Computed values

Sr2CoIrO6 (P-1) by hybrid DFT (HSE06) => calculated lowest direct bandgap 1.43 eV
NaAgMgBr4 (Imma) by r²SCAN+rVV10 => calculated lowest direct bandgap 3.13 eV
Ba1 S3 Ti1 (No. 36) by DFT (r2SCAN) => calculated lowest direct bandgap 0.23 eV; vs lab value: Ba1 S3 Ti1 (hexagonal, P63cm): band gap 0.3 eV (approximate value)
BaMgSnTe3 (P21/m) by hybrid DFT (HSE06) => calculated lowest direct bandgap 2.14 eV, calculated E_gap with SO coupling 1.96 eV, calculated direct band gap with SOC 2.01 eV
Ce1 Na1 S1 Se1 (No. 160) by r²SCAN+rVV10 => calculated lowest direct bandgap 0.83 eV
C20H24N2 (No. 2) by hybrid DFT (HSE06) => calculated lowest direct bandgap 3.57 eV, calculated E_gap with SO coupling 3.58 eV
NaFeCmWO6 (P21) by r²SCAN+U => calculated lowest direct bandgap 1.99 eV, calculated E_gap with SO coupling 1.91 eV
K3GaS3 (C2/m) by r²SCAN+rVV10 => calculated lowest direct bandgap 3.29 eV
Na3ErBr6 (C2) by hybrid DFT (HSE06) (remark: 4f levels left out) => calculated lowest direct bandgap 5.81 eV
Ge1 Na2 O4 Zn1 (No. 7) by hybrid DFT (HSE06) => calculated lowest direct bandgap 4.62 eV, calculated E_gap with SO coupling 4.56 eV
Co2 S3 Ta1 (No. 11) by hybrid DFT (HSE06) => calculated lowest direct bandgap 0.33 eV
Br6 Hg1 Pa1 Tl2 (No. 1) by hybrid DFT (HSE06) => calculated lowest direct bandgap 3.03 eV
Cs1 O4 Sb1 Ti1 (No. 11) by hybrid DFT (HSE06) => calculated lowest direct bandgap 4.41 eV, calculated E_gap with SO coupling 4.32 eV, calculated direct band gap with SOC 4.41 eV
Gd1 Rb2 Se4 Y1 (No. 164) by hybrid DFT (HSE06) => calculated lowest direct bandgap 2.79 eV
Fr2AgAs (Cmcm) by hybrid DFT (HSE06) => calculated lowest direct bandgap 1.26 eV, calculated E_gap with SO coupling 1.27 eV, calculated direct band gap with SOC 1.27 eV
Cs1 S4 Sc1 Si1 (No. 11) by hybrid DFT (HSE06) => calculated lowest direct bandgap 3.05 eV, calculated E_gap with SO coupling 3.00 eV
phenacite-type LiZnAsO4 by DFT (r2SCAN) => calculated lowest direct bandgap 3.86 eV
Ag1 O6 Pu1 Zn2 (No. 1) by r²SCAN+U => calculated lowest direct bandgap 0.82 eV, calculated E_gap with SO coupling 0.61 eV
F12 Rh1 Tl2 Zn3 (No. 12) by hybrid DFT (HSE06) => calculated lowest direct bandgap 1.70 eV
As2 Cu1 K5 (No. 194) by hybrid DFT (HSE06) => calculated lowest direct bandgap 1.05 eV, calculated E_gap with SO coupling 1.00 eV
C2 Cd1 O4 (No. 14) by hybrid DFT (HSE06) => calculated lowest direct bandgap 5.21 eV, calculated E_gap with SO coupling 5.12 eV
Te2 V1 (No. 187) by hybrid DFT (HSE06) => calculated lowest direct bandgap 0.93 eV
Cs2NpPuSe4 (P2/m) by hybrid DFT (HSE06) => calculated lowest direct bandgap 1.49 eV
Ba3 O9 Sc2 U1 (No. 164) by hybrid DFT (HSE06) => calculated lowest direct bandgap 3.52 eV, calculated E_gap with SO coupling 3.39 eV, calculated direct band gap with SOC 3.39 eV